Calculations on ZrAgPdAu [Pmmm] with MGGAC yield a density of states within about 0.2 eV of the Fermi level of 0.683 states/eV per atom and a mean Fermi velocity of 4.441 10⁵ m/s.

With DFT (r2SCAN), we obtain for YCu4In [F-43m] an energy of formation of -0.31 eV/atom.

Calculations on Ba2NF [R-3m] (+2.4% biaxial strain in (0001), no Poisson relaxation) with DFT (r2SCAN) yield an energy relative to the unstrained cell of 10.15 meV/atom and a mean in-plane stress, positive in tension of 2.821 GPa.

With DFT (PBEsol), we obtain for NaCu2PSe3S [Cm] a volume of 20.8 Å³/atom.